Computed values

[r²SCAN] orthorhombic FePd₂Cu₅ (space group Pbam, #55): ρλ along the worst axis = 16.2 ×10⁻¹⁶ Ω m², transport spin polarization = 60 %
[r²SCAN+rVV10] monoclinic Bi₃S₄ (space group C2/m, #12): imaginary dielectric function ε2 (interband only) at 3 eV = 17, imaginary dielectric function ε2 (interband only) at 5 eV = 9.3
[r²SCAN] NdOs4As12 (space group Im-3): number of electrons in occupied 4p states per As atom = 3.3, As 4p-band center vs. EF (occupied states) = -3.28 eV
[r²SCAN] SrMn2Pt3 (space group P6/mmm): magnitude of e²qQ/h at the Mn site = 57.7 MHz, max. NQR freq. (Mn) = 17.3 MHz